[DFT-r2SCAN] tetragonal BaCaTi2N4 (No. 99) (remark: has imaginary modes): largest imaginary phonon frequency = -19 cm^-1, maximum phonon frequency = 862 cm^-1, highest long-wavelength LO phonon frequency ωLO = 862 cm^-1
[r2SCAN+U] tetragonal CrTiSbO6 (No. 102) (remark: without LO-TO splitting): highest phonon wavenumber at q = 0 (without LO–TO splitting) = 798 cm^-1